DFT results

Q: What does DFT-PBEsol give for monoclinic Ta₃Nb₄P₇ in C2/m, monoclinic?
A: The average P-site bond length (6 nearest neighbors) is 2.549 Å.

Q: What does PBE+D3(BJ) give for monoclinic ScTaP₂Cl₂ in P2/m, monoclinic?
A: The average P-site bond length (6 nearest neighbors) is 2.914 Å.

Q: What does DFT-PBE give for monoclinic ordered Ta₀.₅Nb₀.₅P in C2/m, monoclinic?
A: The average P-site bond length (6 nearest neighbors) is 2.586 Å.

Task: estimate the DFT (r2SCAN) result for monoclinic Al₂TaPO₈ in P2, monoclinic.
Answer: average P-site bond length (6 nearest neighbors) 1.746 Å

Task: estimate the PBE+D3(BJ) result for monoclinic PVSe₂Te₂ in P2/m, monoclinic.
Answer: average P-site bond length (6 nearest neighbors) 2.567 Å

Q: What does DFT-PBEsol give for YInGaP3 in C2/m?
A: The average P-site bond length (6 nearest neighbors) is 2.715 Å.